First-principles data

When the reaction SiCH3* → CH3* + Si* on Si-terminated ZrSi2(021) (axes c < a < b) is calculated with harmonic transition-state theory on optB88-vdW//rev-vdW-DF2 (remark: the same calculation in rev-vdW-DF2 missed its lab check on barriers), the log10 of the forward rate coefficient in s⁻¹ at 200 °C is -5.0, the log10 of the forward rate coefficient in s⁻¹ at 300 °C is -2.0, the log10 of the forward rate coefficient in s⁻¹ at 400 °C is 0.1 and the base-10 logarithm of the per-site reverse rate constant in s⁻¹ at 300 °C and unit coverages is -3.7.

We ran r2SCAN+rVV10 on the reaction Si-CH3 + H2S → Si-SH + CH4 of one molecule with one Si-CH3 bond in Si27C18O45H54 model of organosilicate glass (SiCOH) with a methyl-to-silicon ratio of 2:3 (transition state for one representative 1.85 Å Si–C bond, attacked Si coordinated by 3 O and 1 C, leaving C by 3 H and 1 Si at 108°, 112° and 113° to that bond) (remark: the glass is a bond-switching model) and found that its imaginary wavenumber ν̃‡ with the spectator glass atoms fixed is 377 1/cm, its Si(attacked)–C(leaving) distance is 2.21 angstrom, its Si–S_mol distance at the attacked Si is 2.63 angstrom, its distance between the S of the molecule and the transferred H is 1.91 angstrom and its C(leaving)–H(transferred) distance is 1.22 angstrom.

When the initial uptake of tris(dimethylamino)silane with no inhibitor on clean Cu(111) surface versus an a-SiO2 surface with 4.1 OH groups per nm² (precursor gas at 10 Pa) is calculated with transition-state theory on optB88-vdW//r2SCAN+rVV10 (no better than guessing on published processes) (remark: r2SCAN+rVV10 missed its lab check on sticking probabilities; first steps on ideal surfaces, not a film's selectivity; one patch of a glass that a learned potential made; the slab has a lower form; this approach missed its lab check on selectivity; uptake on Cu(111) may be too high), the log10 of the ratio of the uptake rate on Cu(111) to that on SiO2 at 150 °C is 0.1, the log10 of the ratio of the uptake rate on Cu(111) to that on SiO2 at 250 °C is 0.6 and the log10 of the ratio of the uptake rate on Cu(111) to that on SiO2 at 350 °C is 0.8.

We ran rev-vdW-DF2 on the elementary step Mo(NH3)Cl5* → Mo(HCl)(NH2)Cl4* on β-Mo2N(001) with Mo/N termination (remark: this method missed its lab check; only an estimate, as no saddle converged; the top lies below the separated reactants or products) and found that its transition-state energy relative to the adsorbed reactant is 1.06 eV.

When an In atom (bonded to 4 O; to 5 O without the defect; 2.45 Å from the defect) at an O vacancy (charge 0; the missing O was bonded to 2 In and 2 Zn; nearest metals Zn at 2.1 Å, In at 2.3 Å, Zn at 2.3 Å, In at 2.5 Å and Zn at 2.9 Å) in amorphous mixed oxide of indium, gallium and zinc in the atomic proportions 5:1:6 is calculated with LAK on r2SCAN geometries (remark: such values missed their lab check, which had only other elements; a learned potential made the glass; it may ionize in a larger cell), the ¹¹⁵In NMR quadrupolar coupling parameter C_Q is 360 MHz.

When cyclo[C(CHCH2)CHCHCHCHCH]_ad + O_ad → cyclo[C(CHCH)CHCHCHCHCH]_ad + OH_ad on the (321) surface of Mo is calculated with optB88-vdW//rev-vdW-DF2 (remark: the same calculation in rev-vdW-DF2 missed its lab check), the ΔE‡ from the separately adsorbed reactants is 1.56 eV.

We ran r2SCAN-D4/SMD//B3LYP-D4 on aqueous-phase Si–Cl bond breaking by F⁻ attack on a Si(SiH3)3–Cl cluster representing silicon after halogen etching (4 extra explicit H2O, [etchant] = 1 M, associative pathway) (remark: this method missed its lab check; the change with temperature is unreliable; rough, as its top isn't a saddle) and found that its log10 of the per-bond transition state theory rate in s⁻¹ at 80 °C in 1 M etchant is 6.6.

When NaLuPd6O8 [Pm-3] (structure optimized with r2SCAN) is calculated with PBEsol + Boltzmann transport with a constant relaxation time (remark: the same calculation in r2SCAN missed its lab check on Hall coefficients for a constant mean free path; it has a gap, or nearly one, in some functional, so may be no metal), the ordinary low-field Hall coefficient R_H at 295 K (negative for electrons) is 27.4 ×10⁻¹⁰ m³/C.

We ran PBE0-D3(BJ)/SMD//B3LYP-D4 with no outer waters on the aqueous conversion of [TaO(C3H7NO2)(OH)3(H2O)] (distorted octahedral, singlet, ligand bound by 1 carboxyl O, protonated at amine N) to [TaO(C3H6NO2)(OH)2] (square pyramidal, singlet, ligand bound by 1 amine N and 1 carboxyl O) (balanced by liquid water; ligand, in any protonation state: L-alaninate) (remark: not checked against measurements) and found that its ΔG°(25 °C) is -4.7 kJ/mol.

We ran r2SCAN+rVV10 on r2SCAN geometries on amorphous LaAlO3 with one added Cu atom (net charge +1, Fermi energy at midgap, cell average over ground-state sites) (remark: not checked against measurements; a learned potential made the glass) and found that its solution energy referenced to bulk Cu is 0.87 eV and its E_sol (ref. free Cu atom) is -3.27 eV.

When phosphorus on the oxygen site (PO) in monoclinic hafnium oxide (3-fold Hf-coordinated O site, mean distance 2.08 Å, total magnetic moment 0 μB for q = +3 and 1 μB for q = +2, metastable configuration for q = +3) is calculated with DD-r2SCAN + one-dimensional multiphonon theory with HSE06 coupling (remark: it has rearranged away from the named sites; one charge is never the lowest (negative U); one vibration describes it poorly; other routes probably dominate; depends on where the coupling is taken; such values missed their lab check badly, and real capture can be far faster), the direct multiphonon-emission cross section for conduction-band electron capture at 300 K, q = +3 is 8.4e-21 cm².

We ran RPBE on a single Cu adatom at a B step (with a triangular microfacet), with Ag in every second site of its edge, of Cu(111) (remark: the same calculation in r2SCAN+rVV10 missed its lab check on barriers; the adatom is metastable, as it's lower once it enters or rearranges the surface; the added element's arrangement is assumed) and found that its upper-terrace surface diffusion activation energy, hop mechanism is 0.061 eV, its step-edge diffusion barrier (hopping along the step's foot) is 0.464 eV, its step-down diffusion barrier via the hopping mechanism, relative to the upper-edge site is 0.555 eV, its E_ES (hopping), descent saddle relative to terrace saddle is 0.430 eV, its push-out barrier for step descent, from the upper edge is 0.123 eV and its Ehrlich–Schwoebel barrier for exchange (step-descent saddle energy minus terrace saddle energy) is -0.001 eV.